{"compound": "BaZn2In9", "space_group": "P6/mmm", "method": "r²SCAN", "ρλ product along the least favorable axis [×10⁻¹⁶ Ω m²]": 15.1}
{"compound": "tetragonal LaFePdSi2", "space_group": "#119", "method": "r²SCAN", "ρλ product along the least favorable axis [×10⁻¹⁶ Ω m²]": 33.2}
{"compound": "tetragonal LaCu3Zn", "space_group": "#107", "method": "r²SCAN", "ρλ product along the least favorable axis [×10⁻¹⁶ Ω m²]": 19.4}
{"compound": "NiPt6Cu", "space_group": "C2/m", "method": "r²SCAN", "ρλ product along the least favorable axis [×10⁻¹⁶ Ω m²]": 11.1, "spin polarization of the current [%]": 32}
{"compound": "tetragonal FeNiP", "space_group": "#129", "method": "r²SCAN", "ρλ product along the least favorable axis [×10⁻¹⁶ Ω m²]": 35.9}
{"compound": "rhombohedral K8Na3Tl13", "space_group": "#166", "method": "r²SCAN", "ρλ product along the least favorable axis [×10⁻¹⁶ Ω m²]": 244}
{"compound": "hexagonal Mg3NiRh2Zn3", "space_group": "#189", "method": "r²SCAN", "ρλ product along the least favorable axis [×10⁻¹⁶ Ω m²]": 18.3}
{"compound": "orthorhombic AuZn4Ga", "space_group": "#74", "method": "r²SCAN", "ρλ product along the least favorable axis [×10⁻¹⁶ Ω m²]": 17.4}
{"compound": "orthorhombic Zr6MnRu5", "space_group": "#71", "method": "r²SCAN", "ρλ product along the least favorable axis [×10⁻¹⁶ Ω m²]": 18.3}
{"compound": "Sc2W3Si4", "space_group": "Pnma", "method": "r²SCAN", "ρλ product along the least favorable axis [×10⁻¹⁶ Ω m²]": 79.6}
{"compound": "monoclinic Ag8Zn4Ga", "space_group": "#12", "method": "r²SCAN", "ρλ product along the least favorable axis [×10⁻¹⁶ Ω m²]": 11.2}
{"compound": "tetragonal LaZnIn3", "space_group": "#119", "method": "r²SCAN", "ρλ product along the least favorable axis [×10⁻¹⁶ Ω m²]": 37.8}
{"compound": "tetragonal SrRu2As2", "space_group": "#139", "method": "r²SCAN", "ρλ product along the least favorable axis [×10⁻¹⁶ Ω m²]": 23.8}
{"compound": "orthorhombic V6CrSi", "space_group": "#38", "method": "r²SCAN", "ρλ product along the least favorable axis [×10⁻¹⁶ Ω m²]": 16.9}
{"compound": "orthorhombic BaPd5Au7", "space_group": "#44", "method": "r²SCAN", "ρλ product along the least favorable axis [×10⁻¹⁶ Ω m²]": 24.0}
{"compound": "orthorhombic Ti2Nb5Ru", "space_group": "#55", "method": "r²SCAN", "ρλ product along the least favorable axis [×10⁻¹⁶ Ω m²]": 13.6}
{"compound": "tetragonal MgHfPt2", "space_group": "#123", "method": "r²SCAN", "ρλ product along the least favorable axis [×10⁻¹⁶ Ω m²]": 10.1}
{"compound": "orthorhombic MnNi6Zn5", "space_group": "#65", "method": "r²SCAN", "ρλ product along the least favorable axis [×10⁻¹⁶ Ω m²]": 30.4}
{"compound": "tetragonal Ca5Pt2Bi", "space_group": "#140", "method": "r²SCAN", "ρλ product along the least favorable axis [×10⁻¹⁶ Ω m²]": 44.7}
{"compound": "tetragonal Y5InSe4", "space_group": "#87", "method": "r2SCAN+rVV10", "ρλ product along the least favorable axis [×10⁻¹⁶ Ω m²]": 26.8}
{"compound": "rhombohedral Fe6Co", "space_group": "#148", "method": "r²SCAN", "ρλ product along the least favorable axis [×10⁻¹⁶ Ω m²]": 9.12, "spin polarization of the current [%]": 55}
{"compound": "monoclinic Au3SnBi", "space_group": "#14", "method": "r²SCAN", "ρλ product along the least favorable axis [×10⁻¹⁶ Ω m²]": 24.9}
{"compound": "hexagonal Rh6Sn3B2Bi2", "space_group": "#189", "method": "r²SCAN", "ρλ product along the least favorable axis [×10⁻¹⁶ Ω m²]": 32.5}
{"compound": "hexagonal SrZrZn4", "space_group": "#191", "method": "r²SCAN", "ρλ product along the least favorable axis [×10⁻¹⁶ Ω m²]": 47.5}
{"compound": "YGa2Al", "space_group": "Cmcm", "method": "r²SCAN", "ρλ product along the least favorable axis [×10⁻¹⁶ Ω m²]": 33.3}
{"compound": "Y6CuS5", "space_group": "C2/m", "method": "r²SCAN", "ρλ product along the least favorable axis [×10⁻¹⁶ Ω m²]": 40.0}
{"compound": "hexagonal BaNi6Ga4", "space_group": "#187", "method": "r²SCAN", "ρλ product along the least favorable axis [×10⁻¹⁶ Ω m²]": 18.4}
{"compound": "tetragonal Sc2Mg2IrIn6", "space_group": "#123", "method": "r²SCAN", "ρλ product along the least favorable axis [×10⁻¹⁶ Ω m²]": 41.8}
{"compound": "orthorhombic Zr8FeRh3", "space_group": "#21", "method": "r²SCAN", "ρλ product along the least favorable axis [×10⁻¹⁶ Ω m²]": 18.5, "spin polarization of the current [%]": 20}
{"compound": "BaPtGe2Si", "space_group": "I4mm", "method": "r²SCAN", "ρλ product along the least favorable axis [×10⁻¹⁶ Ω m²]": 19.2}
{"compound": "Ca2PdCu4Ge3", "space_group": "P-4m2", "method": "r²SCAN", "ρλ product along the least favorable axis [×10⁻¹⁶ Ω m²]": 43.9}
{"compound": "tetragonal Ir5Zn2GeB2", "space_group": "#127", "method": "r²SCAN", "ρλ product along the least favorable axis [×10⁻¹⁶ Ω m²]": 40.4}